Computed values

[r2SCAN+D3(BJ)] ordered In0.25Ga0.75S (space group R3m), neutral S-site vacancy (site 1 of 4), 32-atom host supercell: average displacement of first-nearest-neighbor atoms away from the defect site = -0.145 angstrom, largest host-atom relaxation distance = 0.145 angstrom